Co3B on 4H-SiC(0001)
functional: r2SCAN with HSE06 band edges
remark: this method failed its lab check
electron barrier: 1.19 eV
hole barrier: 1.95 eV

film of Ho(0001) on W5Si3(110)
functional: r2SCAN+rVV10
work of separation: 3.65 J/m²
shortest distance across: 2.83 Å
contact potential: -1.33 eV

AlAsP (81.25% P)/AlGaP (31.25% Al) heterostructure (substrate: GaP(001))
functional: HSE06+SOC
electron barrier from the first layer into the second: 0.428 eV
hole barrier from the first layer into the second: -0.240 eV
theoretical first layer's gap: 2.029 eV
theoretical second layer's gap: 2.218 eV

Ti5Si3 in contact with Si(110), with S segregation
functional: DFT (r2SCAN)
interface energy: 0.27 J/m²